{"compound": "CdTe", "system": "(10-10) film, about 12 Å thick, with Se for the outermost Te", "method": "PBE", "CBM depth below vacuum [eV]": 4.16}